compound, symmetry, system, method, calculated band gap [eV]
Ta2MoCN2, "Amm2, no. 38", "(010) slab, thickness t = 4.5 Å", PBEsol, 0.00